Simulation summary

Crystal, Case, Theory, Remark, Initial-state O 1s binding-energy shift (relative to its element's mean in the defect-free film) [eV], Initial-state O 1s binding-energy shift (relative to the same atom without the defect) [eV]
InGaZnO4 in a low-density amorphous state at 5.53 g/cm³, "O atom (bonded to 3 In and 1 Zn; 3.68 Å from the defect) at an O vacancy (charge +2; the missing O was bonded to 3 In and 1 Ga; nearest metals Ga at 2.1 Å, In at 2.4 Å, In at 2.4 Å, In at 2.6 Å and In at 3.1 Å)", r2SCAN, "not checked against measurements; a learned potential made the glass; without the cell's charged background, about 0.2 eV higher per unit of positive charge; with the core hole its sign may differ", 0.45, 0.14